[HSE06] Al4AsN2P (Pmm2): mean atomic volume = 15.2 Å³ per atom
[LDA] AgSbF6 (R-3), at 6 GPa: theoretical energy gap = 1.29 eV
[HSE06] InNTi3 (Pm-3m): DOS near E_F (about ±0.4 eV) = 0.800 states/eV per atom
[HSE06] Al4As3Sb (Pmm2), +1% biaxial strain in the (001) plane: theoretical energy gap = 1.50 eV